{"compound": "TlAgCdS2", "space_group": "P2/c", "method": "r²SCAN", "formation energy [eV per atom]": -0.4}
{"compound": "Eu₂CuAu₃Si₄", "space_group": "C222, no. 21", "method": "GGA-PBEsol", "net magnetic moment [μB per atom]": 1.3}
{"compound": "C₄H₁₀NO₅Re", "space_group": "Pca2₁, no. 29", "system": "P = 0.5 GPa", "method": "r2SCAN+D3(BJ)", "longest distance from H to its first shell of neighbours [Å]": 1.097, "change in volume [%]": -2.880}
{"compound": "Rh₇Co", "space_group": "Fm-3m, no. 225", "method": "mBEEF", "remark": "not the ground state", "net magnetic moment [μB per atom]": 0.5}